Calculated properties

With DFT-HSE06, we obtain for LiBSe2 (I-42d) (at 4.5 GPa) a computed band gap of 2.51 eV. With optB88-vdW, we obtain for sodium aluminum hydride (NaAlH$_{4}$) (#63) a computed band gap of 4.95 eV. With evGW@r2SCAN, we obtain for ferroelectric lithium niobate (#161) (-1% biaxial strain in the (11-20) plane) a computed band gap of 5.96 eV. Measurements on unstrained LiNbO3 (trigonal, R3c) find a band gap of 4.0 eV. With DFT-r2SCAN, we obtain for CrB$_{3}$ (#166) (on the lattice of ReB3) a computed band gap of 0.00 eV. Calculations on W$_{5}$Ag (#65) (-2% biaxial strain in the (001) plane) with HISS yield a computed band gap of 0.00 eV. Calculations on LuAl$_{2}$Si$_{2}$ (#164) (-1.6% biaxial strain in the (0001) plane) with DFT-HSE06 yield a computed band gap of 0.00 eV. Calculations on Cd$_{3}$In$_{2}$GaSb$_{3}$S$_{3}$ (#8) with DFT-r2SCAN (remark: doubtful: the gap is so narrow that the bands may be crossed or inverted) yield a computed band gap of 0.14 eV. With DFT (LDA), we obtain for Y$_{2}$CS (#160) (-2.25% biaxial strain in the (11-20) plane) a computed band gap of 0.18 eV.